Compound & System & Theory & Remark & Result \\
\hline
bare Rh(111) & surface Rh atom (bonded to 9 Rh, and to N of the adsorbate; 0.1 Å above the adsorbate-free surface's top heavy atom) beside intact adsorbed pyridine, coverage 1.01 per nm² & r2SCAN+rVV10 & - & min. Rh-Rh bond distance 2.67 Å; longest Rh-Rh bond distance 2.76 Å; Rh–N(ads) bond length 2.09 Å \\
pristine β-Si3N4(0001) & C atom (in CH3; bonded to 3 H, and to Si of the surface; one of 3 alike) of reacted AlMe3 (split into Al (on N) and 3 × CH3 (on Si)), areal coverage of 0.67 per square nanometer & PBEsol ΔSCF on r2SCAN+rVV10 geometries & not checked against measurements; the surface is metastable, as it has a lower form; other products may be lower & chemical shift of the carbon 1s binding energy relative to carbon bound to 3 H and Al in vapour-phase trimethylaluminium -0.05 eV \\
amorphous In2O3 & O atom (bonded to 4 In; 3.23 Å from the defect) at an O vacancy (charge +2; the missing O was bonded to 4 In; nearest metals In at 2.1 Å, In at 2.2 Å, In at 2.3 Å, In at 2.7 Å and In at 3.5 Å) & r2SCAN & not checked against measurements; a learned potential made the glass; the structure isn't a minimum in HSE06; includes a lasting rearrangement of the glass; without the cell's charged background, about 0.2 eV higher per unit of positive charge; with the core hole its sign may differ & initial-state chemical shift of the O 1s binding energy from its mean in the defect-free film 0.13 eV; ΔE_B(O 1s, initial state) with respect to the same site in the defect-free cell -0.08 eV \\
borophosphosilicate glass with three B and two P to 14 Si (modelled as Si28B6P4O75) & reaction B-O + H2 → B-H + H-O of one molecule with one B-O bond, lowest found in a search over such bonds & rev-vdW-DF2 on r2SCAN+rVV10 geometries & the same calculation in r2SCAN+rVV10 missed its lab check on reaction energies; the glass is a bond-switching model & energy change on reaction, starting from the free gas and the gas-free glass (negative when favoured) 0.42 eV \\
low-density non-crystalline SiO2 & reaction Si-O + HF → Si-F + H-O of one molecule with one Si-O bond, 3-bond average, typical sites & r2SCAN on r2SCAN+rVV10 geometries & the same calculation in r2SCAN+rVV10 missed its lab check on reaction energies; the glass is a bond-switching model; at some sites the attacked bond doesn't fully break & energy change on reaction, starting from the free gas and the gas-free glass (negative when favoured) 0.46 eV \\
a-InGaZnO4 (cooling rate 270 K/ps) & metal with a share of the trapped electrons at an O vacancy (charge 0) & r2SCAN & such values missed their lab check; a learned potential made the glass; some sites aren't minima in HSE06; some sites include a lasting rearrangement of the glass & average magnitude of C_Q(⁶⁷Zn) over 11 such Zn sites 25.1 MHz; smallest absolute ⁶⁷Zn NQCC (C_Q) of 11 sites with Zn in that position 9.9 MHz; largest absolute ⁶⁷Zn quadrupole coupling constant C_Q among 11 sites occupied by Zn 46.6 MHz; 1σ scatter of absolute ⁶⁷Zn C_Q values over 11 sites occupied by Zn 12.5 MHz \\
TiN(001)/m-ZrO2(010)/TiN(001) (+5.5 O/nm²) & Al on Zr's site (3.4 Å into the monoclinic ZrO2(010) from the electrode's outer plane; nearest its centre are Al at 0.0 Å, O at 1.7 Å and O at 1.8 Å) in a stack & PBEsol on r2SCAN geometries & atoms' shifts narrowly missed their lab check; one small model of the interface; includes a wider rearrangement of the stack; atoms move off their sites & defect-induced chemical shift of the oxygen 1s binding energy (initial state, one atom, 3rd highest value among 3 environments at 3.4 Å from the defect centre) -0.32 eV; defect-induced ΔE_B(O 1s) (initial state, one atom 3.4 Å from the defect center, 2nd highest of 3 distinct values there) -0.06 eV; defect-induced ΔE_B(O 1s) (initial state, one atom 3.4 Å from the defect center, highest of 3 distinct values there) 0.00 eV; defect-induced Ti 2p core-level binding-energy shift without final-state effects, for an individual atom 3.5 Å from the defect centre 0.05 eV \\
4H-SiC & nitrogen–nitrogen complex (N_C–N_i), 4H polytype, charge 0, Cs symmetry, local vibrational mode: the 3rd highest of 5 & HSE06 at r2SCAN's lattice & - & vibrational frequency in the harmonic approximation 1029 cm^-1 \\
gaseous Si(nPr)(OMe) & name: methoxo(propyl)silicon & binary-encounter-Bethe (BEB) theory on Hartree-Fock orbitals with an ωB97M-V threshold & not checked against measurements & 10 eV total electron ionisation (EI) cross-section 0.539 Å²; 12 eV total electron ionisation (EI) cross-section 1.07 Å²; 15 eV total electron ionisation (EI) cross-section 2.48 Å²; 20 eV total electron ionisation (EI) cross-section 5.81 Å²; 30 eV total electron ionisation (EI) cross-section 10.8 Å²; 50 eV total electron ionisation (EI) cross-section 14.9 Å² \\
gas-phase reaction CH3C(O)OH + SiCl(OSiH3)3 → HCl + Si(OSiH3)3(OC(O)(CH3)) & second reactant: a molecular model of a chloride; surface modeled: silica & ωB97M-V//ωB97X-D3(BJ) & not checked against measurements & enthalpy change of the reaction at 298 K -17.2 kJ mol⁻¹; ΔG of reaction at 100 °C and 1 bar 3.3 kJ mol⁻¹; ΔG of reaction at 200 °C and 1 bar 7.9 kJ mol⁻¹; ΔG of reaction at 300 °C and 1 bar 12.3 kJ mol⁻¹; ΔG of reaction at 400 °C and 1 bar 16.5 kJ mol⁻¹ \\
reaction Mo(C6H6)(CO)3* + O* → Mo(cyclo[CCHCHCHCHCH])(CO)3* + OH* on Mo(110) & - & rev-vdW-DF2 & this method puts whole depositions too far uphill & reaction energy with each species adsorbed separately 0.92 eV \\
F occupying the oxygen site in amorphous 5:1:6 In-Ga-Zn oxide & mean over sites, Fermi level at the conduction band minimum, against ½F2 and ½O2 & DD-PBE0 & a learned potential made the glass; not checked against measurements; some sites trap no further electrons; some of its traps are shallow in r2SCAN, and may ionise in a larger cell & formation energy in charge state -1 0.26 eV \\